crystal  symmetry  system  method  remark  result
ordered Mg<sub>0.5</sub>Zn<sub>0.5</sub>CN<sub>2</sub>  R-3m, No. 166  1/1 superlattice  mBJ  -  hole effective mass m<sub>h</sub>* harmonically averaged over directions 1.425 mₑ
ordered SrZn<sub>0.5</sub>Cd<sub>0.5</sub>C<sub>2</sub>N<sub>4</sub>  Amm2, No. 38  -  DFT-PBEsol  -  hole effective mass m<sub>h</sub>* harmonically averaged over directions 1.641 mₑ; maximum phonon frequency at Γ (simulation cell) 2213 cm^-1
ordered Ga<sub>0.8</sub>Al<sub>0.2</sub>Sb<sub>0.8</sub>As<sub>0.2</sub>  Imm2, No. 44  -  rMS-RPBEl  doubtful: the gap is so narrow that the bands may be inverted  hole effective mass m<sub>h</sub>* harmonically averaged over directions 0.059 mₑ
ordered AlAs<sub>0.5</sub>Sb<sub>0.5</sub>  P-4m2, No. 115  -  DFT-r2SCAN  -  hole effective mass m<sub>h</sub>* harmonically averaged over directions 0.224 mₑ
RbKCdS<sub>2</sub>  I-4m2, No. 119  -  DFT-r2SCAN  -  hole effective mass m<sub>h</sub>* harmonically averaged over directions 1.686 mₑ
In<sub>2</sub>AlNP<sub>2</sub>  I-4m2, No. 119  -  DFT-r2SCAN  -  hole effective mass m<sub>h</sub>* harmonically averaged over directions 0.189 mₑ
LiHgBiF6  P3  -  vdW-DF3-opt1  -  hole effective mass m<sub>h</sub>* harmonically averaged over directions 1.837 mₑ
ScAuS<sub>2</sub>  R3m, No. 160  -  AM05  -  hole effective mass m<sub>h</sub>* harmonically averaged over directions 0.389 mₑ; energy relative to the R-3m phase 101.8 meV/atom